First-principles data

compound  symmetry  functional  result
UOS  P4/nmm  TASK  magnetization M 0.67 μB/atom
ordered In0.4Al0.6P  R3m, rhombohedral  DFT-PBEsol  low-frequency dielectric constant 11.7